| crystal | symmetry | experimental value | theory | ΔHf [eV/atom] |
|---|---|---|---|---|
| LaCuSi | P63/mmc | - | PBEsol | -0.62 |
| cubic NaH | F-43m, cubic | NaH (rock-salt, Fm-3m): formation enthalpy -56.3 kJ/mol (298 K) | r2SCAN | -0.22 |
| orthorhombic PbSc2O4 | Cmcm, orthorhombic | - | r²SCAN+rVV10 | -3.05 |
| rhombohedral LiTa2NSe2 | R-3m, rhombohedral | - | r2SCAN | -0.96 |
| Ti5W2B10C2 | R-3m | - | r2SCAN | -0.85 |
| monoclinic K2NaSbS3 | Cc, monoclinic | - | r2SCAN | -1.10 |
| BaTcO3 | Pm-3m | - | r2SCAN | -2.41 |
| hexagonal Rh2PbBi | P-6m2, hexagonal | - | r2SCAN | -0.18 |